trigonal ordered Mg₀.₁₂₅Cd₀.₅Zn₀.₃₇₅Se in P3m1 by PET-MAD-S 1.6 (machine-learned potential) => energy of formation -0.9 eV/atom
tetragonal MnOsCo₆Ga₄ in I4/mmm by BEEF-vdW (remark: doubtful: it includes the strain energy of another functional's geometry) => energy of formation -0.1 eV/atom